DFT-HSE06 run on orthorhombic WRuCu2 [Amm2, no. 38] finished: theoretical band gap E_g = 0.00 eV